DFT results

With r2SCAN+rVV10, we obtain for 3R-MoS2 (space group R3m) an E(VB) − E(VB−1) of 2.19 eV. With DFT (r2SCAN), we obtain for SrCuPaS4 (space group P21/m) an E(VB) − E(VB−1) of 0.06 eV. With DFT (r2SCAN), we obtain for SrTe2O6 (space group P312) an E(VB) − E(VB−1) of 1.82 eV. With DFT (r2SCAN), we obtain for CuO8W2Y (space group P2/c, monoclinic) an E(VB) − E(VB−1) of 0.15 eV. With r2SCAN+rVV10, we obtain for HgZr4S8 (space group R-3m) an E(VB) − E(VB−1) of 1.26 eV. Calculations on K3LiMo2O8 (space group P-3m1, trigonal) with DFT (r2SCAN) yield an E(VB) − E(VB−1) of 0.02 eV. Calculations on C20H13BrO2S (space group P-1, triclinic) with r2SCAN+rVV10 yield an E(VB) − E(VB−1) of 0.15 eV. With r2SCAN+rVV10, we obtain for C5H3N3O2 (space group P21/c) an E(VB) − E(VB−1) of 0.14 eV. With DFT (r2SCAN), we obtain for Li2HfZrRh2Ge2 (space group P-4m2) an E(VB) − E(VB−1) of 0.00 eV. With DFT (r2SCAN), we obtain for AgIn2O6Sb (space group R3, rhombohedral) an E(VB) − E(VB−1) of 0.06 eV. With r2SCAN+rVV10, we obtain for ordered CsBr0.75Cl0.25 (space group Cmmm, orthorhombic) an E(VB) − E(VB−1) of 0.00 eV. With DFT (r2SCAN), we obtain for Ca3OSi (space group Pnma, orthorhombic) an E(VB) − E(VB−1) of 0.00 eV. With r2SCAN+rVV10, we obtain for FO2P (space group P212121, orthorhombic) an E(VB) − E(VB−1) of 0.00 eV. Calculations on CaHfO3 (space group R-3, rhombohedral) with DFT (r2SCAN) yield an E(VB) − E(VB−1) of 0.00 eV. With r2SCAN+rVV10, we obtain for Rb3Mg2I2Br5 (space group I4/mmm) an E(VB) − E(VB−1) of 0.00 eV. With DFT (r2SCAN), we obtain for Ca3K2O10Si3 (space group C2/c, monoclinic) an E(VB) − E(VB−1) of 0.00 eV. With r2SCAN+rVV10, we obtain for Cl2I2K6S (space group C2/m, monoclinic) an E(VB) − E(VB−1) of 0.03 eV. Calculations on Al3NO3 (space group Pnma, orthorhombic) with DFT (r2SCAN) yield an E(VB) − E(VB−1) of 0.03 eV. With r2SCAN+rVV10, we obtain for C4H10N2O10Zn (space group C2/c) an E(VB) − E(VB−1) of 0.00 eV. With DFT (r2SCAN), we obtain for Bi2Li3S6Sm (space group C2/m, monoclinic) an E(VB) − E(VB−1) of 0.70 eV. Calculations on K2CdZrO4 (space group P2/m) with DFT (r2SCAN) yield an E(VB) − E(VB−1) of 0.69 eV. With DFT (r2SCAN), we obtain for B2FrO6Pa (space group Pmn21, orthorhombic) an E(VB) − E(VB−1) of 0.00 eV. With DFT (r2SCAN), we obtain for NaO8Ta3 (space group Ibam, orthorhombic) an E(VB) − E(VB−1) of 0.18 eV. Calculations on AcCaPS (space group R3m, rhombohedral) with r2SCAN+rVV10 yield an E(VB) − E(VB−1) of 0.00 eV.